Calculated properties

We ran HSE06 on r2SCAN geometries on an In atom (bonded to 6 O; 3.96 Å from the defect) at an O vacancy (charge +2; the missing O was bonded to 1 In and 2 Ga; nearest metals Ga at 2.1 Å, In at 2.2 Å, Ga at 2.6 Å, Ga at 2.8 Å and In at 3.6 Å) in indium gallium oxide (amorphous, 2 In per 1 Ga) (remark: such values missed their lab check, which had only other elements; a learned potential made the glass; includes a lasting rearrangement of the glass) and found that its indium-115 quadrupolar coupling C_Q is -184 MHz.
We ran RPBE//r2SCAN+rVV10 on the reaction SiH2Br2(g) → SiH2Br* + Br* (dissociative adsorption; SiH2Br goes to the Si rest atom and Br to the Si adatom) at an adatom and the nearest rest atom (bare Si and bare Si) on clean Si(111)-2×2 with adatoms (1.54 nm² cell) (remark: not checked against measurements) and found that its binding energy before reaction (negative if bound) is 0.24 eV and its E(product) − E(separated reactants) is -1.45 eV.
We ran PBEsol on HSE06 geometries on interstitial C in diamond-cubic Ge (Fd-3m) (at the measured lattice, charge +1, spin 1/2, about C2v symmetry, nucleus: Ge with 4 Ge at 2.43 to 2.45 Å, 3.44 Å from the atom with the most spin, mean of 4 alike) and found that its local spin population from Voronoi analysis is 0.028 electrons.
When the B<sub>Be</sub>–B<sub>Be</sub> center in wurtzite BeO (P6<sub>3</sub>mc, #186) (lowest formation energy configuration for each q) is calculated with HSE (remark: the pair may not be bound; not checked against measurements), the formation enthalpy change ΔH<sub>f</sub> of the defect (q = +2, E<sub>F</sub> = E<sub>VBM</sub>) at -1.5% hydrostatic volumetric strain is -76 meV, the formation enthalpy change ΔH<sub>f</sub> of the defect (q = +2, E<sub>F</sub> = E<sub>VBM</sub>) at +1.5% hydrostatic volumetric strain is 72 meV, the ΔE<sub>form</sub> (-2% biaxial strain, (001) plane, q = +2, E<sub>F</sub> at VBM) is -136 meV, the ΔE<sub>form</sub> (+2% biaxial strain, (001) plane, q = +2, E<sub>F</sub> at VBM) is 321 meV, the ΔE<sub>form</sub> (-1% strain, uniaxial stress ∥ [100], q = +2, E<sub>F</sub> at VBM, most stable orientation) is -38 meV and the ΔE<sub>form</sub> (+1% strain, uniaxial stress ∥ [100], q = +2, E<sub>F</sub> at VBM, most stable orientation) is 65 meV.
We ran LAK on r2SCAN geometries on a Zn atom (bonded to 4 O; 3.97 Å from the defect) at an O vacancy (charge 0; the missing O was bonded to 2 In and 2 Zn; nearest metals Zn at 1.5 Å, Zn at 1.6 Å, In at 2.3 Å, In at 2.6 Å and Zn at 2.9 Å) in amorphous In-Zn oxide (In:Zn = 1:2) (remark: such values missed their lab check; a learned potential made the glass) and found that its ⁶⁷Zn quadrupole coupling C_Q (eQV_zz/h) is 23.7 MHz.
When one hydrogen atom incorporated on the tantalum sublattice of TaSi<sub>2</sub> at 4.2 Å below the silicon-terminated (10-12) face (H at the side of the vacancy, vacancy formation included) is calculated with rev-vdW-DF2, the height h of H above the top atoms of the bare surface is -2.98 Å, the off-site displacement of H is 1.51 Å, the distance from the hydrogen atom to its nearest tantalum neighbor is 1.82 Å, the distance from the hydrogen atom to its nearest silicon neighbor is 1.91 Å, the net charge on hydrogen (Bader partitioning) is -0.40 e and the maximum displacement of the host atoms is 0.27 Å.
We ran ωB97M-V/SMD//B3LYP-D4 with no outer waters on the aqueous conversion of [Te(HO2)2(OH)2(H2O)] (distorted square pyramidal, singlet, ligand bound by 2 O, protonated at O ×2) to [Te(HO2)2(OH)2] (seesaw, singlet, ligand bound by 2 O, protonated at O ×2) (balanced by liquid water; ligand, in any protonation state: peroxide) (remark: not checked against measurements) and found that its standard Gibbs energy change (ΔG°, 25 °C) is -6.9 kJ mol⁻¹.
We ran DD-r2SCAN on the C<sub>Si</sub>–Hf<sub>Si</sub> center in β-Si<sub>3</sub>N<sub>4</sub> (P6<sub>3</sub>/m, #176) (spin magnetic moments of 1 and 0 μB in charge states +1 and 0, respectively, metastable in charge state 0) (remark: such values missed their lab check) and found that its PL FWHM (0 K, electron capture, initial charge +1) is 0.59 eV.
We ran r²SCAN on Janus monolayer Ge<sub>2</sub>STe of SnS type with Ge–S in the top sublayer and Ge–Te in the bottom sublayer (with no polar displacement, on its own relaxed lattice) (remark: not checked against measurements; the gap closes away from the polar form, so it's sensitive to the k-mesh) and found that its energy relative to the polar phase is 259.09 meV per 4-atom cell.
When the aqueous cleavage of the Si-Si bond of SiH-Si at a corner of a ten-atom cage cut from silicon and capped with H, as on a (111) face (a cluster model of silicon) by acid hydrolysis with H3O⁺ (direct mechanism with no adduct intermediate, 3 additional explicit waters, etchant concentration 1 mol/L) is calculated with ωB97M-V/SMD//B3LYP-D4 (remark: this method missed its lab check; probably too high, as the hydronium must stay beside the bond), the free energy of the pre-reaction complex with respect to the isolated reactants at 25 °C is 33.8 kJ mol⁻¹, the relative free energy of the transition state with respect to the separated reactants, Si-O forms, Si-Si breaks and H transfers, 25 °C is 194.2 kJ mol⁻¹ and the free energy of the product complex with respect to the isolated reactants at 25 °C is 6.1 kJ mol⁻¹.
We ran HSE06 ΔSCF on r2SCAN+rVV10 geometries on an O atom (bonded to H and C, and to La of the surface) of intact adsorbed acetic acid on clean hexagonal La<sub>2</sub>O<sub>3</sub>(0001) (at a coverage of 0.83/nm²) (remark: not checked against measurements; at best metastable, as a reacted form is lower; a little less sure, as it converged slowly) and found that its BE(O 1s) − BE(O 1s of O bonded to H and C in gaseous AcOH) is -3.16 eV.
We ran GGA-PBEsol on the band of the rock of CH3 bonded to Si (the 3rd highest in wavenumber of 3 such; one mode per cell) at the reacting site after the step O-H* + O-SiMe2(NMe2)* → (O)2SiMe2* + HNMe2 (earlier: SiMe2(NMe2)2 binds at O-H and loses NMe2 as HNMe2) on hydroxylated α-Al<sub>2</sub>O<sub>3</sub>(0001) (15.3 bridging OH/nm²) (cell area 1.4 nm²) (remark: such values missed their lab check in r2SCAN+rVV10; the product may have lower forms) and found that its harmonic vibrational frequency is 672 cm-1.
When a surface Ga atom (bonded to 3 As, and to O of the adsorbate; 0.4 Å below the adsorbate-free surface's top heavy atom) beside reacted H2O2 (split into OH (on As) and OH (on Ga)) on clean In<sub>0.5</sub>Ga<sub>0.5</sub>As(110) (at a coverage of 0.69/nm²) is calculated with HSE06 ΔSCF on r2SCAN+rVV10 geometries (remark: its lab check passed, but had no case like this; the alloy is an ordered stand-in; its calibration, in a metal, may not carry over; other products may be lower), the E<sub>B</sub>(Ga 2p3/2) (adsorbate-free surface E<sub>vac</sub> = 0, calibrated to one experimental line) is 1121.35 eV.
We ran r2SCAN with semicore states on an O atom (bonded to 1 In and 2 Ga at 1.85 to 2.11 Å) in indium gallium oxide (amorphous, 1 In per 1 Ga) (sample 7, generated by quenching, no defect introduced) (remark: such values missed their lab check; a learned potential made the glass) and found that its ¹⁷O QCC (C_Q) is 6.16 MHz.
We ran r2SCAN with semicore states on a Ga atom (bonded to 4 O at 1.77 to 1.87 Å) in amorphous In-Ga oxide (In:Ga = 1:2) (defect-free, quenched sample 7) (remark: such values missed their lab check; a learned potential made the glass; the sign means little, as η is near 1) and found that its ⁷¹Ga quadrupolar coupling constant C_Q is -21.0 MHz.
When H_i defect in amorphous In-Sn oxide, cation ratio In:Sn = 9:1 (153-atom supercell, sample 4, E<sub>F</sub> at the CBM, referenced to ½H<sub>2</sub>) is calculated with DD-PBE0 (remark: a learned potential made the glass; not checked against measurements; includes a lasting rearrangement of the glass), the formation energy of a hydroxyl with two nearby trapped electrons at the most stable site in charge state -1 is 0.59 eV.
We ran HSE on interstitial O near the orthorhombic Hf<sub>0.5</sub>Zr<sub>0.5</sub>O<sub>2</sub>(100)/amorphous SiO<sub>2</sub> interface (a-SiO<sub>2</sub>, 1.3 Å from interface 1, bonding 1 O + 1 Si (charge 0) / 1 Hf + 1 Si (charge -2)) (remark: one site in one model; a metastable level; this method missed its lab check; includes rebonding) and found that its 1D configuration coordinate offset ΔQ, charge states 0/-1 is 14.4 amu^½ Å.
When the point defect S<sub>N</sub> in GaN (charge +1, C3v symmetry, local vibrational mode: the highest of 2, in a phonon gap) is calculated with r²SCAN, the proportion of the vibrational mode's kinetic energy localised on the sulfur of the defect is 0.77, the fraction of the mode's kinetic energy on a Ga atom 2.26 Å from the defect's S atom is 0.11, the fraction of the mode's kinetic energy on a Ga atom 2.25 Å from the defect's S atom is 0.06 and the vibration angle of the defect's S atom with respect to the c-axis is 16 degrees.
We ran HSE on the C<sub>O</sub>–V<sub>O</sub> center in β-Ga<sub>2</sub>O<sub>3</sub> (C2/m, #12) (on O bonded to 3 Ga at 1.91 Å on average and O bonded to 4 Ga at 2.01 Å on average, magnetization 1 μB per cell at charge -1 and 0 μB per cell at charge -2, not the lowest-energy form at charge -2) (remark: one charge is never the lowest (negative U); the host also self-traps holes; such energies were too low in their lab check) and found that its vertical luminescence energy for valence-band hole capture, initial defect charge -2 is 2.80 eV.
We ran rev-vdW-DF2 on atomic Si on the Cu(110) surface (1.8 Si atoms/nm², most stable site) and found that its vibrational wavenumber of Si in the frozen host (lowest of its three modes) is 156 cm-1, its second lowest of the three Si normal-mode frequencies in a rigid host is 254 cm-1 and its Si vib. freq. (fixed host, max. of 3 modes) is 256 cm-1.
We ran r2SCAN ΔSCF on an O atom (neighbours Ga at 1.90 Å (which has 4 O), Zn at 1.96 Å (4 O), Ga at 1.97 Å (4 O), Zn at 2.12 Å (5 O); 3.67 Å from the defect) at interstitial H (charge -1; as H on metal; nearest metals Zn at 1.6 Å, Ga at 1.7 Å, Zn at 3.0 Å, Ga at 3.2 Å and In at 3.3 Å) in InGaZnO<sub>4</sub> quenched into the amorphous state at 3 K ps⁻¹ (remark: not checked against measurements; a learned potential made the glass; usually not the lowest form at this charge; without the cell's charged background, about 0.2 eV higher per unit of positive charge) and found that its core-electron binding energy shift ΔCEBE of O 1s from the O mean in the defect-free film is 0.19 eV.
When gaseous SiMe3(OtBu) (name: (tert-butoxy)trimethylsilane) is calculated with binary-encounter-Bethe (BEB) theory on G0W0 levels//ωB97X-D3(BJ) (remark: not checked against measurements), the total electron-impact ionization cross section at 70 eV is 26.3 Å², the total electron-impact ionization cross section at 100 eV is 25.5 Å², the total electron-impact ionization cross section at 200 eV is 20.1 Å², the total electron-impact ionization cross section at 500 eV is 11.7 Å² and the total electron-impact ionization cross section at 1000 eV is 7.06 Å².
We ran optB88-vdW//rev-vdW-DF2 on the reaction Ni(acac)2(g) + SiH(CH3)3(g) → Ni(s) + SiH3OC(CH3)(CHC(CH3)(O))(g) + 7/2 C2H4(g) + CO2(g) (acac: acetylacetonate) (remark: this method missed its lab check, putting depositions too far uphill) and found that its electronic contribution to the reaction energy is 3.51 eV, its Δ<sub>r</sub>G at 200 °C, p<sub>i</sub> = 1 bar for every gas is 0.61 eV, its Δ<sub>r</sub>G at 300 °C, p<sub>i</sub> = 1 bar for every gas is 0.07 eV and its Δ<sub>r</sub>G at 400 °C, p<sub>i</sub> = 1 bar for every gas is -0.45 eV.
When the Li<sub>Zn</sub>–Li<sub>i</sub> center in ZnO (charge 0, atom: Li with 3 O at 1.81 to 1.96 Å, 1 Li at 2.07 Å and 4 Zn at 2.58 to 2.67 Å, part of the defect) is calculated with PBEsol ΔSCF on r2SCAN geometries (remark: such values missed their lab check, which had only other elements), the Li 1s binding energy minus that of lithium substituting for zinc in charge state -1 is 1.50 eV.